Formula & Space group & System & Method & Calculated smallest direct gap [eV] \\
\hline
YScIn2N4 & I-4m2 & +1.5% biaxial strain in the (001) plane & DFT-PBEsol & 1.355 \\
GeSi5C6 & P31m & - & mBEEF & 2.925 \\
Al3PAs2 & I-4m2 & - & HSEsol & 2.442 \\
Hf2ZrS3Se3 & P3m1 & at 1 GPa & HSE06+D3 & 1.688 \\